DFT results

* tetragonal Bi2Pt7RhSb2 (I4/mmm, No. 139): r2SCAN mean Bader basin volume (Rh) 13.8 Å³, mean Bader basin volume (Pt) 20.0 Å³, mean Bader basin volume (Bi) 24.3 Å³, mean Bader basin volume (Sb) 23.6 Å³